Calculated properties

Q: What does optB86b-vdW give for the lead gallium vanadium oxide Pb2GaVO6 [P4/mmm]?
A: The D(E) averaged from about 0.4 eV below to about 0.4 eV above E_F is 0.073 states/eV per atom.